thortveitite (scandium disilicate), 3 GPa / MGGAC / hole mass (harmonic mean over directions): 3.137 m_e